DFT results

## Ni diffusion within the Σ5 symmetric tilt grain boundary with (310) boundary plane and [001] tilt axis in fcc Al
DFT-PBEsol results
remark: the same calculation in r2SCAN missed its lab check
segregation energy from its most stable site in bulk Al (negative if bound): -0.95 eV